First-principles data

formula  space group  method  result
Y₆P₂TeSe₃  #12  DFT (r2SCAN)  interband part of Im ε(ω) at a photon energy of 0.5 eV 42; interband part of Im ε(ω) at a photon energy of 0.75 eV 48; interband part of Im ε(ω) at a photon energy of 1 eV 20; interband part of Im ε(ω) at a photon energy of 1.25 eV 8.5; interband part of Im ε(ω) at a photon energy of 1.5 eV 5.2; interband part of Im ε(ω) at a photon energy of 2 eV 2.8
InZnMg₆Ba₂  #166  DFT (r2SCAN)  elastic tensor component C11 54.8 GPa; elastic tensor component C12 17.0 GPa; elastic tensor component C13 19.5 GPa; elastic tensor component C33 50.9 GPa; elastic tensor component C44 25.5 GPa; elastic tensor component C14 -4.6 GPa
BiPtBaSb  #63  r2SCAN+rVV10  interband part of Im ε(ω) at a photon energy of 0.5 eV 56; interband part of Im ε(ω) at a photon energy of 0.75 eV 41; interband part of Im ε(ω) at a photon energy of 1 eV 22; interband part of Im ε(ω) at a photon energy of 1.25 eV 18; interband part of Im ε(ω) at a photon energy of 1.5 eV 15; interband part of Im ε(ω) at a photon energy of 2 eV 12
CuNi₃Sc₂Si₄  #115  DFT (r2SCAN)  (ρλ)_max (worst transport axis) 14.5 ×10⁻¹⁶ Ω m²
AlGa₂Hf  #139  DFT (r2SCAN)  interband part of Im ε(ω) at a photon energy of 0.5 eV 14; interband part of Im ε(ω) at a photon energy of 0.75 eV 16; interband part of Im ε(ω) at a photon energy of 1 eV 16; interband part of Im ε(ω) at a photon energy of 1.25 eV 13; interband part of Im ε(ω) at a photon energy of 1.5 eV 17; interband part of Im ε(ω) at a photon energy of 2 eV 19
Cs2RbIrBr6  Fm-3m  hybrid DFT (HSE06)  theoretical bandgap 3.15 eV
SrLi₄Br₆  #63  DFT (r2SCAN)  V/N 23.8 Å3/atom
PdLi₂NaCl₆  #1  r2SCAN shifted to the HSE06 gap  n at 589 nm along the indicatrix axis 50° from the crystallographic c axis 1.97; n at 589 nm along the indicatrix axis 40° from the crystallographic c axis 2.03; index of refraction at 33° to the a-axis for a wavelength of 589 nm 2.07